## epsilon-iron monosilicide, substitutional Mo impurity at the Si site (Mo_{Si}), 1 out of 16
DFT (r2SCAN) results
cell spin magnetic moment: 14.04 μB
largest on-site spin moment: 1.801 μB

## delafossite LaCuO2, substitutional W impurity at the Cu site (W_{Cu}), 1 out of 8
mBEEF results
cell spin magnetic moment: 1 μB